First-principles data

We ran rev-vdW-DF2 on CoH(PF₂)(PF₃)₂(ads) on CoAl(110) with Al/Co termination (remark: the program warned about an electronic state; some starts fell apart, so it may be short-lived) and found that its longest Co-P bond length in the adsorbate is 2.20 angstrom, its longest F-P bond length in the adsorbate is 1.65 angstrom and its r(Co–H) within the adsorbate is 1.69 angstrom.